Computed values

Task: estimate the LAK on r2SCAN geometries result for the nearest metal to an H on metal at an O vacancy holding two H (charge 0) in amorphous multicomponent oxide with In, Ga and Zn cations in a mole ratio of 5:1:3 (remark: such values missed their lab check, which had only other elements; a learned potential made the glass; some sites include a lasting rearrangement of the glass).
Answer: 8-site mean of the magnitude of C_Q = eQV_zz/h for In-115 where the atom in question is In 258 MHz, smallest absolute ¹¹⁵In quadrupole coupling constant C_Q among 8 sites where the atom is In 160 MHz, largest ¹¹⁵In NMR quadrupolar coupling magnitude C_Q among 8 sites where the atom in question is indium 437 MHz, 1σ width of the distribution of indium-115 quadrupolar coupling (C_Q) magnitudes over 8 In sites 99 MHz, mean magnitude of the nuclear quadrupole coupling constant C_Q of ¹¹⁵In over the 4 sites bonded to 4 O and 1 H 203 MHz and mean magnitude of the nuclear quadrupole coupling constant C_Q of ¹¹⁵In over the 3 sites bonded to 5 O and 1 H 271 MHz

Task: estimate the r2SCAN+rVV10 result for a surface Hf atom (bonded to 3 O and 4 F, and to N of the adsorbate; 2.7 Å below the adsorbate-free surface's top heavy atom) beside intact adsorbed N2 on amorphous HfO₂ with 6.7 F atoms/nm² (0.84 nm⁻² coverage) (remark: one small patch, and a learned potential made the glass; the surface is metastable, as it has a lower form).
Answer: shortest Hf-O bond distance 1.96 angstrom, d_max(Hf–O) 2.03 angstrom, shortest Hf-F bond distance 2.19 angstrom, d_max(Hf–F) 2.64 angstrom and interatomic distance of the Hf-N bond (substrate to adsorbate) 2.53 angstrom

Task: estimate the PBEsol on r2SCAN geometries result for interstitial Na at the intrinsic stacking fault on (111) in ZnS [F-43m] (charge +1) (remark: not checked against measurements).
Answer: minimum segregation energy over sites in the planar fault, for the side of the polar fault on which the defect has the lower energy, negative if bound to the fault -0.420 eV

Task: estimate the HSE06 on r2SCAN geometries result for an O atom (bonded to 3 In and 1 Ga; to 2 In and 1 Ga without the defect; 3.84 Å from the defect) at interstitial H (charge -1; as a hydroxyl; nearest metals In at 2.4 Å, Ga at 2.6 Å, In at 2.8 Å, Ga at 3.1 Å and Ga at 3.3 Å) in amorphous In-Ga oxide (In:Ga = 1:1) (remark: such values missed their lab check; a learned potential made the glass; metals trap two of the electrons, and in HSE06 such forms are almost never as stable as charge +1).
Answer: NQCC C_Q for ¹⁷O 2.94 MHz

Task: estimate the ωB97M-V//r2SCAN+rVV10 result for PH3 adsorbed on GaN(10-10), with one NH2 on each top Ga and one H on each top N (coverage 1.01 per nm², intact) (remark: not checked against measurements).
Answer: E_ad (negative values indicate attraction to the surface) -0.28 eV

Q: What does RPBE//r2SCAN+rVV10 give for the reaction O(surface) + 2 HCl(g) → 2 Cl(surface) + H2O(g) on Cl-substituted TiO₂-terminated tetragonal SrTiO₃(001), initially bare, with 7.4 O per nm² each swapped for 2 Cl (1.21 nm² supercell) (remark: not checked against measurements; a rebuilt layer, which a real surface needn't reach)?
A: The coverage-averaged reaction energy, 0 → this coverage is -1.02 eV and the incremental reaction energy, averaged from 5.0 per nm² up to this coverage is -0.93 eV.

Q: What does DD-r2SCAN give for the gallium–tantalum complex (Ga(Zr)–Ta(Zr)) in monoclinic zirconium oxide [P2₁/c] (lowest-energy configuration for each charge state) (remark: the supercell may bias an open shell's anisotropy; not checked against measurements)?
A: The slope of defect formation energy vs. (001) biaxial tensile strain, charge state -1, Fermi level at VBM is 185 meV/% and the dE_f/dε (uniaxial stress ∥ [100], tensile ε > 0, q = -1, E_F = E_VBM) is -21 meV/%.

Task: estimate the r2SCAN+rVV10 result for the reaction Hf* + 4 F* + 3 Zn(C2H5)2(g) → Hf vacancy + HfF(C2H5)3(g) + 3 ZnF(C2H5)(g) at a top Hf atom (originally bonded to 6 F) on amorphous form of HfOF₂ (1.39 nm² supercell) (remark: this method missed its lab check on which materials etch; one site of one small amorphous model).
Answer: overall reaction energy per removed atom 6.46 eV

Q: What does r2SCAN+rVV10 give for AlMe2(OiPr) adsorbed on fluorinated rutile TiO2(110), with 5.2 terminal F and 5.2 bridging F per nm² (coverage 0.87 per nm², intact) (remark: not checked against measurements; depends on the slab's thickness; counts from the monomer, though the vapour can be largely dimers; the surface is metastable, as it has a lower form; at best metastable, as a reacted form is lower in r2SCAN+rVV10; a bond of the surface opens)?
A: The E_ad (negative values indicate attraction to the surface) is -1.69 eV.

Task: estimate the r2SCAN+rVV10 result for lone rhenium atom on a free-standing one-layer 1H-WSe₂ membrane with a top-side Se vacancy dimer (adatom arriving from the upper side, at its relaxed position) (remark: this method missed its lab check).
Answer: z (mid-plane of the sheet = 0) 1.75 angstrom

Task: estimate the HSE06 on r2SCAN geometries result for a Zn atom (bonded to 4 O at 1.94 to 2.02 Å) in amorphous multicomponent oxide with In, Ga and Zn cations in a mole ratio of 3:2:1 (pristine, quenched model 7) (remark: such values missed their lab check; a learned potential made the glass).
Answer: electric quadrupole interaction constant C_Q(⁶⁷Zn) 13.6 MHz

Q: What does DFT-HSE06 give for P42/nmc La:HfO₂ (6.25% La on the cation sublattice, 1.56% compensating V_O on the O sublattice, dopants filling adjacent (010) cation planes in sequence, indexed in the polar-phase cell) (supercell of Hf₃₀La₂O₆₃, σ_ij = 0 for all components) (remark: not checked against measurements; the tetragonal cell is distorted, and is tetragonal only on average)?
A: The minimum pseudocubic lattice parameter is 5.121 angstrom, the intermediate pseudocubic lattice constant is 5.137 angstrom and the largest of the three pseudocubic cell lengths is 5.164 angstrom.

Task: estimate the harmonic transition-state theory on RPBE//rev-vdW-DF2 result for the reaction SiH2I2* → SiHI2* + H* on Ni/Si-terminated NiSi(111) precovered with 0.6 iPr-dad per nm² (1.54 nm² cell, iPr-dad: 1,4-diisopropyl-1,4-diazabutadiene) (remark: an adsorbed state may be short-lived; a lower path, on which other bonds change too, may exist; further bonds break past the saddle).
Answer: log10 of the forward rate constant in s⁻¹ at 200 °C 0.5, log10 of the forward rate constant in s⁻¹ at 300 °C 2.7 and log10 of the forward rate constant in s⁻¹ at 400 °C 4.2

Q: What does PBEsol on rescaled r2SCAN geometries give for B trapped at a vacancy of Ta in Ta2AlC [P63/mmc] (B next to 2 Al and 4 Ta, one Al atom moved from its own site to a site of Ta) (remark: not checked against measurements; the lowest interstitial has a host atom off its site, which may take a high barrier to reach; in the undisturbed crystal it would dissolve less, bind to vacancies more strongly and perhaps move faster; a site further from the vacancy may bind it more)?
A: The interstitial B–vacancy binding energy without zero-point correction (positive = attractive) is 0.55 eV and the energy released when the vacancy captures an interstitial B atom (positive if exothermic, with r²SCAN zero-point correction) is 0.63 eV.

Q: What does optB86b-vdW on r2SCAN geometries give for a molybdenum interstitial defect in dinickel silicide [Pnma] (remark: not checked against measurements; it pushes an atom of Ni off its site)?
A: The dissolution energy of Mo, referenced to bulk Mo is 3.62 eV.

Q: What does DFT-PBEsol give for Co migration by the interstitial mechanism in rutile GeO2 [P42/mnm] (path: the lowest for long-range travel along one line, charge +3) (remark: a change of spin could lower the barrier; a rival form or path lies close; not checked against measurements)?
A: The volume of migration, defined as +∂E_m/∂p is -1.3 Å3, the dE_m/dε for in-plane biaxial strain, (001) plane (ε > 0 in tension) is 324 meV/%, the min. dE_m/dε over orientations (uniaxial stress ∥ [100], tensile ε > 0) is 73 meV/% and the largest (most positive) strain coefficient of the migration energy among orientations, under uniaxial tension along [100] is 87 meV/%.

Task: estimate the ωB97M-V//r2SCAN+rVV10 result for the vacancy left by removing a top Cu atom (originally bonded to 3 Br) and 1 Br on CuBr(110) (1.78 nm² cell) (remark: not checked against measurements; the whole slab distorted, so it may not be the real surface).
Answer: change in energy once the other metal atoms can change sites 0.13 eV

Task: estimate the DFT-r2SCAN result for an O atom (bonded to 2 Ga and 1 Zn; 2.72 Å from the defect) at two interstitial H from a split H2 (charge 0; as one H on metal and a hydroxyl; the metals nearest to either H are Ga at 1.6 Å, Ga at 2.4 Å, Ga at 2.5 Å, Zn at 2.8 Å and Ga at 3.0 Å) in a-Ga-Zn-O (cation ratio Ga:Zn = 5:1) (remark: such values missed their lab check; a learned potential made the glass).
Answer: NQCC C_Q for ¹⁷O 5.62 MHz and EFG asymmetry parameter η 0.12

Task: estimate the r2SCAN+rVV10 result for the band of the symmetric N-H stretch of hydrogen-bonded NH2 bonded to Si (one mode per cell) at the reacting site after the step N-H* + Ru(EtCp)(dmpd) → N-Ru(EtCp)* + Hdmpd (dmpd = 2,4-dimethylpentadienyl) on NH₂/NH-terminated β-Si₃N₄(0001) (6.0 NH₂ nm⁻², 6.0 NH nm⁻²) (1.5 nm² surface cell) (remark: such values missed their lab check in r2SCAN+rVV10; the product may have lower forms; rough for a hydrogen-bonded group).
Answer: anharmonic wavenumber estimated from a Morse potential 3248 cm-1

Q: What does PBEsol on r2SCAN geometries give for diffusion of interstitial palladium in niobium metal [Im3̄m] (remark: not checked against measurements; activation energies built on it missed their lab check)?
A: The barrier to long-range 3D migration is 0.22 eV.

Q: What does detailed balance with unit sticking on r2SCAN+rVV10//rev-vdW-DF2 give for Ni(tmeda)Cl2 adsorbed on Al-terminated Ni2Al3(10-11) (tmeda: tetramethylethylenediamine) (remark: the same calculation in rev-vdW-DF2 missed its lab check on binding energies; may be bound too weakly, as this method favours another spin)?
A: The log10(k_des/s⁻¹) at 200 °C is -29.5, the log10(k_des/s⁻¹) at 300 °C is -21.4 and the log10(k_des/s⁻¹) at 400 °C is -15.6.

Q: What does r2SCAN+rVV10 give for a bilayer of GaSe-type In2SSe (S-In-In-Se from the bottom) on GaSe-type In2SSe (Se-In-In-S from the bottom) midway between AbbA BccB and AbbA CaaC stacking (bottom-up stacking notation, uppercase anions) (remark: not checked against measurements)?
A: The relative stacking energy (AbbA BccB set to zero) is 22.61 meV per unit cell and the interlayer separation measured between the facing planes of atoms is 3.128 angstrom.

Task: estimate the PBEsol with a finer k-mesh on r2SCAN+rVV10 geometries result for a shorted capacitor of polar (Pca21) Hf0.5Zr0.5O2 (001) between RuAl(110) electrodes (8 cation planes thick, ordered alloy, CsCl-type RuAl strained to fit the film, abrupt single-domain model, polarization counted from cubic fluorite, with 1/2 F added for each outermost cation at its top interface, polarized away from the top interface) (remark: not checked against measurements; includes any change in the interface's reconstruction).
Answer: energy change from the stoichiometric interface (relative to F2 at 0 K, uncorrected) -3.39 eV per F added

Q: What does r2SCAN+rVV10 give for a C atom (bonded to 2 H, C and Ga; one of 3 alike) of intact adsorbed GaEt3 on Si(100)-(2×1), with one NH2 and one H on each dimer, and every NH2 on the same side of the row (coverage 0.85 per nm²)?
A: The length of the C–H bond is 1.10 angstrom, the d_C-C is 1.53 angstrom, the length of the C–Ga bond is 2.00 angstrom and the vertical offset Δz from the highest non-H atom of the pre-adsorption surface is 1.7 angstrom.